GaRh2Mg (P4/mmm) by r2SCAN => unscreened Drude ħω_p 5.79 eV, minimum Drude plasma frequency over polarization directions 5.43 eV, energy of the lowest-lying plasmon 18.53 eV, −ε′/ε″ (633 nm) 0.10, fraction of incident sunlight absorbed by an opaque specimen 41 %, visible transmittance T_vis at a film thickness of 10 nm 28 %